Calculated properties

| Compound | Case | Method | Remark | Result |
|---|---|---|---|---|
| bare β-Ga₂O₃ (010) surface | F atom (in F5W; bonded to W, and to Ga of the surface; F-W 2.06 Å, F-surface Ga 1.90 Å) of reacted WF6 (split into F5W (on Ga and O) and F (on Ga)), coverage 0.73 per nm² | PBEsol ΔSCF on r2SCAN+rVV10 geometries | its lab check passed, but had no case like this; the surface is metastable, as it has a lower form; other products may be lower | core-level F 1s binding energy (from the vacuum level of the adsorbate-free surface, calibrated to one measured line) 691.29 eV |
| bare hexagonal La2O3(0001) | F atom (bonded to 2 La of the surface) of reacted ClF3 (split into ClF (on La) and 2 × F (on La)), coverage 0.83 per nm² | PBEsol ΔSCF on r2SCAN+rVV10 geometries | its lab check passed, but had no case like this; other products may be lower; a little less sure, as it converged slowly | core-level F 1s binding energy (from the vacuum level of the adsorbate-free surface, calibrated to one measured line) 688.68 eV |
| orthorhombic Hf₀.₅Zr₀.₅O₂ MIM structure (W(001) electrodes, O excess of 6.0 atoms/nm²) | added F atom (bonded to 2 Zr at 2.09 to 2.10 Å with an angle of 142°; 2.5 Å into the orthorhombic Hf0.5Zr0.5O2 from the electrode's outer plane that the polarization points towards) at interstitial F (2.5 Å into the orthorhombic Hf0.5Zr0.5O2 from the electrode's outer plane that the polarization points towards) in a stack | PBEsol ΔSCF on r2SCAN geometries | atoms' shifts narrowly missed their lab check; one small model of the interface; the stack has a lower, rebuilt form; includes a wider rearrangement of the stack; the oxide's binding energies are probably too high | core-level F 1s binding energy (from the Fermi level, calibrated to one measured line) 685.20 eV |
| hydroxyl-terminated monoclinic HfO₂ (1̄11) (terminal OH: 2.3 nm⁻², bridging OH: 2.3 nm⁻², H₂O: 2.3 nm⁻²) | F atom (bonded to Hf of the surface) of reacted NF3 (split into FNO (with O from the slab, with no bond to the surface) and 2 × F (on Hf)), coverage 0.76 per nm² | r2SCAN ΔSCF on r2SCAN+rVV10 geometries | its lab check passed, but had no case like this; other products may be lower | core-level F 1s binding energy (from the vacuum level of the adsorbate-free surface, calibrated to one measured line) 688.56 eV |